Computed values

When AgScF₄ (space group P4/mmm) is calculated with r²SCAN (remark: doubtful), the hole mass (harmonic mean over directions) is 4.720 m_e.
We ran PBEsol on V₅Ru₃ (space group P4/mmm) (biaxially strained by +2.25% in the (001) plane) and found that its density of states within about 0.2 eV of the Fermi level is 1.126 states/eV per atom, its energy relative to the unstrained cell is 17.27 meV/atom and its mean in-plane stress, positive in tension is 9.459 GPa.